{"compound": "intermetallic Sr3Mg2Bi4", "space_group": "C2/m, monoclinic", "method": "r²SCAN+rVV10", "ε_2 at 0.5 eV excluding the intraband (Drude) term": 2.9, "ε_2 at 0.75 eV excluding the intraband (Drude) term": 2.3, "ε_2 at 1 eV excluding the intraband (Drude) term": 2.0, "ε_2 at 1.25 eV excluding the intraband (Drude) term": 2.3, "ε_2 at 1.5 eV excluding the intraband (Drude) term": 2.9, "ε_2 at 2 eV excluding the intraband (Drude) term": 5.6}
{"compound": "tungsten iridium boride (W2Ir3B5)", "space_group": "Imm2, orthorhombic", "method": "DFT-r2SCAN", "ε_2 at 0.5 eV excluding the intraband (Drude) term": 43, "ε_2 at 0.75 eV excluding the intraband (Drude) term": 40, "ε_2 at 1 eV excluding the intraband (Drude) term": 31, "ε_2 at 1.25 eV excluding the intraband (Drude) term": 27, "ε_2 at 1.5 eV excluding the intraband (Drude) term": 31, "ε_2 at 2 eV excluding the intraband (Drude) term": 22}
{"compound": "actinium protactinium platinum germanide (AcPaPt2Ge2)", "space_group": "P-3m1, trigonal", "method": "DFT-r2SCAN", "ε_2 at 3 eV excluding the intraband (Drude) term": 13, "ε_2 at 5 eV excluding the intraband (Drude) term": 10}
{"compound": "intermetallic ScIrGa4", "space_group": "Cmcm, orthorhombic", "method": "DFT-r2SCAN", "ε_2 at 3 eV excluding the intraband (Drude) term": 19, "ε_2 at 5 eV excluding the intraband (Drude) term": 9.7}
{"compound": "barium strontium bismuth oxide (Ba4SrBi3O12)", "space_group": "Im-3m, cubic", "method": "DFT-r2SCAN", "ε_2 at 0.5 eV excluding the intraband (Drude) term": 0.80, "ε_2 at 0.75 eV excluding the intraband (Drude) term": 0.62, "ε_2 at 1 eV excluding the intraband (Drude) term": 0.30, "ε_2 at 1.25 eV excluding the intraband (Drude) term": 0.15, "ε_2 at 1.5 eV excluding the intraband (Drude) term": 0.09, "ε_2 at 2 eV excluding the intraband (Drude) term": 0.26}
{"compound": "barium zirconium selenide (BaZr4Se8)", "space_group": "R-3m, rhombohedral", "method": "r²SCAN+rVV10", "ε_2 at 0.5 eV excluding the intraband (Drude) term": 2.4, "ε_2 at 0.75 eV excluding the intraband (Drude) term": 0.45, "ε_2 at 1 eV excluding the intraband (Drude) term": 0.11, "ε_2 at 1.25 eV excluding the intraband (Drude) term": 0.04, "ε_2 at 1.5 eV excluding the intraband (Drude) term": 0.11, "ε_2 at 2 eV excluding the intraband (Drude) term": 5.3}
{"compound": "Y3Se4", "space_group": "C2/m", "method": "r²SCAN+rVV10", "ε_2 at 3 eV excluding the intraband (Drude) term": 2.1, "ε_2 at 5 eV excluding the intraband (Drude) term": 6.8}
{"compound": "strontium lanthanum copper silicide (SrLaCuSi3)", "space_group": "Fmmm, orthorhombic", "method": "DFT-r2SCAN", "ε_2 at 3 eV excluding the intraband (Drude) term": 15, "ε_2 at 5 eV excluding the intraband (Drude) term": 8.8}
{"compound": "scandium palladium silicide (Sc3Pd2Si3)", "space_group": "Cmcm, orthorhombic", "method": "DFT-r2SCAN", "ε_2 at 0.5 eV excluding the intraband (Drude) term": 56, "ε_2 at 0.75 eV excluding the intraband (Drude) term": 37, "ε_2 at 1 eV excluding the intraband (Drude) term": 28, "ε_2 at 1.25 eV excluding the intraband (Drude) term": 21, "ε_2 at 1.5 eV excluding the intraband (Drude) term": 20, "ε_2 at 2 eV excluding the intraband (Drude) term": 17}
{"compound": "La4RhPd3", "space_group": "Pmm2", "method": "DFT-r2SCAN", "ε_2 at 3 eV excluding the intraband (Drude) term": 14, "ε_2 at 5 eV excluding the intraband (Drude) term": 8.1}
{"compound": "iridium tantalum sulfide (Ir2Ta9S6)", "space_group": "P-62m, hexagonal", "method": "DFT-r2SCAN", "ε_2 at 0.5 eV excluding the intraband (Drude) term": 47, "ε_2 at 0.75 eV excluding the intraband (Drude) term": 38, "ε_2 at 1 eV excluding the intraband (Drude) term": 24, "ε_2 at 1.25 eV excluding the intraband (Drude) term": 20, "ε_2 at 1.5 eV excluding the intraband (Drude) term": 20, "ε_2 at 2 eV excluding the intraband (Drude) term": 21}
{"compound": "Cr3FeAl2", "space_group": "P4mm", "method": "DFT-r2SCAN", "ε_2 at 3 eV excluding the intraband (Drude) term": 19, "ε_2 at 5 eV excluding the intraband (Drude) term": 9.5}